First-principles data

second transition state for cleavage of the Si–O bond in the SiO₂ cluster model SiF₃-OSi(OH)₃ by HF₂⁻ in water, 1 further explicit water, etchant at 1 mol/L, associative path; at this point: Si-F forms and H transfer
functional: ωB97M-V/SMD//B3LYP-D4
Si–O(leaving group) Wiberg bond index: 0.63
IAO charge on the central Si atom: 2.04 e
intrinsic atomic orbital (IAO) charge of the departing oxygen: -1.03 e
WBI of the forming Si–F bond: 0.08

the first transition state in the aqueous cleavage of the Si-O bond of Si(OSiH3)(OH)2-OSiH3 (a cluster model of SiO2) by HF2⁻, 1 further explicit water, etchant at 1 mol/L, associative path; at this point: Si-F forms
functional: ωB97M-V/SMD//B3LYP-D4
Si–O(leaving group) Wiberg bond index: 0.68
IAO charge on the central Si atom: 1.90 e
intrinsic atomic orbital (IAO) charge of the departing oxygen: -1.02 e
WBI of the forming Si–F bond: 0.26

intermediate 1 in the scission of the Si-O bond of SiO₂ (cluster model Si(OSiH₃)F₂-OSiH₃) by the OH⁻ anion in an aqueous medium, 6 further explicit waters, etchant at 1 mol/L, associative path; at this point: adduct
functional: ωB97M-V/SMD//B3LYP-D4
Si–O(leaving group) Wiberg bond index: 0.65
IAO charge on the central Si atom: 1.93 e
intrinsic atomic orbital (IAO) charge of the departing oxygen: -1.00 e

Si(GeH₃)₃-OH in an aqueous medium, starting species, no attack yet on the dash-marked bond
functional: ωB97M-V/SMD//B3LYP-D4
Si–O(leaving group) Wiberg bond index: 0.74
IAO charge on the central Si atom: 0.64 e
intrinsic atomic orbital (IAO) charge of the departing oxygen: -0.90 e
HOMO energy: -9.041 eV
orbital energy of the possibly diffuse LUMO: 0.870 eV

third transition state in the aqueous cleavage of the Si-O bond of SiF3-OSn(OH)3 (a cluster model of a silicate of Sn) by H3PO4, 3 further explicit waters, etchant at 1 mol/L, associative path; at this point: Si-O forms
functional: ωB97M-V/SMD//B3LYP-D4
Si–O(leaving group) Wiberg bond index: 0.51
IAO charge on the central Si atom: 2.02 e
intrinsic atomic orbital (IAO) charge of the departing oxygen: -0.83 e
WBI of the forming Si–O bond: 0.04

first transition state in the aqueous cleavage of the Si-O bond of Si(C2H5)(CH3)2-OSiH3 (a cluster model of a silylated oxide or low-k film) by F⁻, 3 further explicit waters, etchant at 1 mol/L, associative path; at this point: Si-F forms
functional: ωB97M-V/SMD//B3LYP-D4
Si–O(leaving group) Wiberg bond index: 0.55
IAO charge on the central Si atom: 1.52 e
intrinsic atomic orbital (IAO) charge of the departing oxygen: -1.01 e
WBI of the forming Si–F bond: 0.17

fourth transition state in the aqueous cleavage of the Si-O bond of Si(OH)3-OB(OH)3⁻ (a cluster model of borosilicate glass) by HF with HCl, 3 further explicit waters, etchant at 1 mol/L, its parts already together, associative path; at this point: H transfer
functional: ωB97M-V/SMD//B3LYP-D4
Si–O(leaving group) Wiberg bond index: 0.43
IAO charge on the central Si atom: 1.93 e
intrinsic atomic orbital (IAO) charge of the departing oxygen: -0.75 e

SiF₃-OSi(OH)₃ (SiO₂ cluster model) + H2O at TS1 of aqueous Si-O bond cleavage, 1 further explicit water, in pure water, associative path; at this point: Si-O forms
functional: ωB97M-V/SMD//B3LYP-D4
Si–O(leaving group) Wiberg bond index: 0.75
IAO charge on the central Si atom: 2.08 e
intrinsic atomic orbital (IAO) charge of the departing oxygen: -1.02 e
WBI of the forming Si–O bond: 0.24

the fourth intermediate in the aqueous cleavage of the Si-O bond of SiF3-OSiH3 (a cluster model of SiO2) by NH2OH (by its O), 3 further explicit waters, etchant at 1 mol/L, associative path; at this point: adduct
functional: ωB97M-V/SMD//B3LYP-D4
Si–O(leaving group) Wiberg bond index: 0.49
IAO charge on the central Si atom: 1.92 e
intrinsic atomic orbital (IAO) charge of the departing oxygen: -0.96 e

TS3 (SiF₃-OSiH₃ + H₃PO₄, Si–O cleavage path, SiO₂ cluster model, aq.), 2 further explicit waters, etchant at 1 mol/L, associative path; at this point: H transfer
functional: ωB97M-V/SMD//B3LYP-D4
Si–O(leaving group) Wiberg bond index: 0.47
IAO charge on the central Si atom: 1.96 e
intrinsic atomic orbital (IAO) charge of the departing oxygen: -0.92 e

aqueous Si(C(CH3)3)(CH3)2-OSiH3, starting species, no attack yet on the dash-marked bond
functional: ωB97M-V/SMD//B3LYP-D4
Si–O(leaving group) Wiberg bond index: 0.71
IAO charge on the central Si atom: 1.55 e
intrinsic atomic orbital (IAO) charge of the departing oxygen: -1.00 e
HOMO energy: -9.351 eV
orbital energy of the possibly diffuse LUMO: 0.947 eV

second intermediate in the aqueous cleavage of the Si-O bond of Si(CH3)F2-OSiH3 (a cluster model of a low-k organosilicate) by HF with H3O⁺, 3 further explicit waters, etchant at 1 mol/L, its parts already together, associative path; at this point: adduct
functional: ωB97M-V/SMD//B3LYP-D4
Si–O(leaving group) Wiberg bond index: 0.34
IAO charge on the central Si atom: 1.93 e
intrinsic atomic orbital (IAO) charge of the departing oxygen: -0.84 e

first intermediate in the aqueous cleavage of the Si-O bond of Si-OH at a corner of the cage Si4O6, whose other corners bear H (a cluster model of SiO2) by OH⁻, 3 further explicit waters, etchant at 1 mol/L, associative path; at this point: adduct
functional: ωB97M-V/SMD//B3LYP-D4
Si–O(leaving group) Wiberg bond index: 0.59
IAO charge on the central Si atom: 1.84 e
intrinsic atomic orbital (IAO) charge of the departing oxygen: -0.90 e

the third transition state in the aqueous cleavage of the Si-O bond of Si(NH2)(OH)2-OSiH3 (a cluster model of silicon oxynitride) by HF2⁻ with NH4⁺, 3 further explicit waters, etchant at 1 mol/L, its parts already together, associative path; at this point: Si-O breaks
functional: ωB97M-V/SMD//B3LYP-D4
Si–O(leaving group) Wiberg bond index: 0.11
IAO charge on the central Si atom: 1.93 e
intrinsic atomic orbital (IAO) charge of the departing oxygen: -1.04 e